Simulation summary

Formula	Space group	Case	Theory	Remark	Result
W	Im-3m	substitutional In (W site) at the 1/2⟨111⟩ dislocation of edge character, Burgers vector 1/2⟨111⟩, line along ⟨112⟩, glide plane (110), one defect per 7.7 Å of line	r²SCAN on PBEsol geometries	this method missed its lab check	binding energy to the dislocation (positive if they attract) 1.61 eV
GaN	P63mc	Mn substituting for Ga at a c-type threading screw dislocation (TSD), Burgers vector [0001], line along [0001], lowest core structure found, one defect per 10.4 Å of line	DFT-r2SCAN	this method missed its lab check in Si	binding energy to the dislocation (positive if they attract, Fermi level at mid-gap, charge +1 at the core and 0 in the bulk) 1.93 eV; binding energy to the dislocation (positive if they attract, charge +1) 2.31 eV; binding energy to the dislocation (positive if they attract, charge 0) 1.56 eV; binding energy to the dislocation (positive if they attract, charge -1) 1.09 eV
Mo	Im-3m	copper on the molybdenum site at a pure edge dislocation with Burgers vector along ⟨100⟩, Burgers vector ⟨100⟩, line along ⟨011⟩, glide plane (011), one defect per 8.9 Å of line	RPBE on PBEsol geometries	the same calculation in r2SCAN missed its lab check in other metals	binding energy to the dislocation (positive if they attract) 1.48 eV
Ru	P63/mmc	Rh_Ru at the prismatic ⟨a⟩ edge dislocation, Burgers vector 1/3⟨11-20⟩, line along [0001], glide plane (1-100), one defect per 8.5 Å of line	RPBE on PBEsol geometries	the same calculation in r2SCAN missed its lab check in other metals	binding energy to the dislocation (positive if they attract) 0.30 eV